L12 Fe3Ga (space group Pm-3m), (111) surface, 8.3 Å film by r2SCAN+rVV10 -> density of states within about 0.2 eV of the Fermi level 0.626 states/eV per atom, spin polarisation near the Fermi level -65.11 %, largest spin moment on one atom 2.793 μB
intermetallic AgCuIn4 (100) (space group I422, tetragonal), 13.7 Å thick film by DFT (PBE) -> mean distance to the nearest neighbour 2.805 Å, distance between the film's outermost nuclei 12.49 Å, shortest distance between two atoms 2.743 Å
CuPt-ordered Ga2PAs (11-20), 5.9 Å thick film by DFT (PBE) -> computed smallest direct gap 0.690 eV [observed: GaP0.5As0.5 (alloy, F-43m): smallest direct gap 2.04 eV (polycrystal, 1e+17 carriers per cm³, 300 K, electroreflectance)]
CuPt-ordered GaAlAs2 (space group R3m, rhombohedral), neutral As vacancy (V_As) (next to 1 Al and 3 Ga), supercell size: 28 atoms, reference: pure elements by PBE+D3 (remark: doubtful: it includes the strain energy of another functional's geometry) -> defect formation energy 3.62 eV
SnSi5C6 (space group P3m1), neutral Si vacancy (site 3 of 5), 48-atom cell, from the pure elements by DFT (PBE) (remark: doubtful: it includes the strain energy of another functional's geometry) -> defect formation energy 6.75 eV
ruthenium iridium bromide (RuIrBr6) (space group P-31m, trigonal), neutral Br vacancy (V_Br), 24 atoms per supercell by r2SCAN+D3(BJ) -> mean outward shift of the defect site's first shell of neighbours 0.084 Å, largest shift of a host atom 0.265 Å
breithauptite (NiSb) (space group P63/mmc), Fe substituting for Ni, 12.5% Fe by DFT (PBEsol) -> lattice constant a 3.907 Å, lattice constant c 5.061 Å, mean distance from the doped site to its 8 nearest neighbours 2.558 Å, change in volume per atom -0.555 %
lanthanum zinc oxide (LaZnO2) (space group P4/mmm, tetragonal) by DFT (PBEsol) -> volume 13.5 Å³ per atom